Simulation summary

## GaN, Cd–Cd complex (Cd_Ga–Cd_Ga), N↑ − N↓ equivalent to 2 μB at q = 0 and 1 μB at q = -1
r2SCAN meta-GGA results
remark: such barriers missed their lab check, and real ones can be far lower
Marcus capture barrier (hole capture at charge -1): 0.01 eV

## 4H-SiC in P63mc, no. 186, vacancy–P complex (Vac_C–P_Si), carbon and silicon sites both quasi-cubic, net magnetic moments of 0 and 1 μB for charge states +1 and 0 respectively, charge state +1 in a metastable configuration
HSE06 hybrid DFT results
remark: the carrier changes its orbital on the way; such barriers missed their lab check, and real ones can be far lower
Marcus capture barrier (electron capture at charge +1): 0.15 eV
Marcus capture barrier (hole capture at charge 0): 1.14 eV

## diamond cubic Si in Fd-3m, interstitial Pt, net spin 1 μB at charge +1 and 0 μB at charge 0
HISS results
remark: from an extrapolated curve; such barriers missed their lab check, and real ones can be far lower
Marcus capture barrier (electron capture at charge +1): 1.92 eV
classical capture barrier from the configuration-coordinate curves (hole capture at charge 0): 0.00 eV
Marcus capture barrier (hole capture at charge 0): 0.00 eV

## C in Fd-3m, no. 227, vacancy–Si complex (Vac_C–Si_C), N↑ − N↓ equivalent to 1 μB at q = +1 and 2 μB at q = 0
r2SCAN meta-GGA results
remark: one charge would lose its carrier to a band; from an extrapolated curve; such barriers missed their lab check, and real ones can be far lower
Marcus capture barrier (hole capture at charge 0): 0.03 eV

## InGaZnO4 in P2/m, F on O's site next to W on In's site, with its cations ordered, on the In site with 6 O neighbours at a mean 2.19 Å and the O site with 1 Ga + 3 In neighbours at a mean 2.15 Å, net spin 1 μB at charge +3 and 2 μB at charge +2
DD-r2SCAN results
remark: the pair isn't bound at some charges; such barriers missed their lab check, and real ones can be far lower
Marcus capture barrier (electron capture at charge +3): 0.00 eV
classical capture barrier from the configuration-coordinate curves (hole capture at charge +2): 1.47 eV
Marcus capture barrier (hole capture at charge +2): 0.62 eV